Simulation summary

When Ru self-diffusion along the coincidence interface of Ru(0001) with Ta-terminated WC-type TaN(0001) (matched at 16:13 surface cells, rotated by 13.9°, TaN strained by 2.2% and 2.2%) is calculated with DFT-PBEsol (remark: the same calculation in r2SCAN missed its lab check; an idealized interface), the activation energy for Ru vacancy migration along [2-1-10] is 2.47 eV, the activation energy for Ru vacancy migration along [01-10] is 2.47 eV, the migration energy of the Ru self-interstitial atom (SIA) in the [2-1-10] direction is 1.65 eV and the migration energy of the Ru self-interstitial atom (SIA) in the [01-10] direction is 1.65 eV.

When self-diffusion along the boundary of an hcp Ru (11-22)[1-100] symmetric tilt bicrystal is calculated with RPBE (remark: the same calculation in r2SCAN missed its lab check), the activation energy for Ru vacancy migration along [1-100] is 1.71 eV, the activation energy for Ru vacancy migration along [11-2-3] is 0.99 eV, the migration energy of the Ru self-interstitial atom (SIA) in the [1-100] direction is 1.73 eV and the migration energy of the Ru self-interstitial atom (SIA) in the [11-2-3] direction is 0.34 eV.

We ran RPBE on Ru self-diffusion along the coincidence interface of Ru(0001) with Ti(0001) (matched at 16:13 surface cells, rotated by 13.9°, Ti strained by 2.2% and 2.2%) (remark: the same calculation in r2SCAN missed its lab check; an idealized interface; metastable, as the host can rebuild around the defect) and found that its activation energy for Ru vacancy migration along [2-1-10] is 1.23 eV, its activation energy for Ru vacancy migration along [01-10] is 1.23 eV, its migration energy of the Ru self-interstitial atom (SIA) in the [2-1-10] direction is 0.61 eV and its migration energy of the Ru self-interstitial atom (SIA) in the [01-10] direction is 0.61 eV.